Simulation summary

MACE-MPA-0 (machine-learned potential) predicts that bismuth niobium oxide (BiNbO4) (space group Cmc21) (-1.5% isotropic strain within the (001) plane) has an energy relative to the unstrained structure of 4.279 meV/atom and an average in-plane stress (tensile positive) of -3.136 GPa.
hybrid DFT (HSE06) predicts that intermetallic RbMnBi (space group P4/nmm) has a theoretical band gap of 1.1 eV.